Calculated properties

Crystal & Space group & Case & Method & Remark & Result \\
\hline
orthorhombic PdNb$_{5}$TiTa & Immm, #71 & uniaxial [100] strain of -2.4% & PET-MAD-S 1.6 (machine-learned potential) & - & strain energy 3.072 meV/atom; uniaxial stress σ (positive in tension) -2.369 GPa \\
orthorhombic Ta$_{2}$TiGe$_{6}$ & C222, #21 & +2.4% strain along [001], no Poisson relaxation & BEEF-vdW & doubtful & strain energy 9.199 meV/atom \\
rhombohedral graphite (C) & R-3m & +1.2% uniaxial strain along [1-100] & GFN1-xTB (tight binding) & - & strain energy 4.041 meV/atom; uniaxial stress σ (positive in tension) 12.57 GPa \\
orthorhombic ScY$_{2}$LaP$_{4}$ & Imma, #74 & under biaxial strain of -1.5% in the (001) plane & PET-OMAD-S (machine-learned potential) & - & strain energy 4.967 meV/atom; average in-plane stress (σ$_{xx}$ + σ$_{yy}$)/2 (tensile > 0) -2.464 GPa \\
CdHg4SeTe4 & Imm2 & -2% biaxial strain in the (001) plane & r2SCANh & - & strain energy 3.561 meV/atom; average in-plane stress (σ$_{xx}$ + σ$_{yy}$)/2 (tensile > 0) -0.844 GPa \\
HfTi4MoSi4 & P4/m & -1.2% uniaxial strain along [110] & MACE-MPA-0 (machine-learned potential) & - & strain energy 1.667 meV/atom; uniaxial stress σ (positive in tension) -2.893 GPa \\
trigonal VMnInF$_{6}$ & P312, #149 & uniaxial [11$\bar{2}$0] strain of -2.4% & DFT-r2SCAN & doubtful: the cells may be in different spin or electronic states, so their differences needn't come from the stated change & strain energy -24.11 meV/atom \\
rhombohedral Mn$_{4}$V$_{3}$Si & R$\bar{3}$m, #166 & +2% strain along [1$\bar{1}$00], no Poisson relaxation & DFT-PBEsol & doubtful & strain energy 5.450 meV/atom \\